Calculated properties

At the r2SCAN meta-GGA level, In substituting for Al (In_{Al}) in V3Al (Pm-3n, No. 223) (with 25% indium) shows a density of states N(E) averaged over approximately EF ± 0.4 eV of 1.299 states/eV per atom.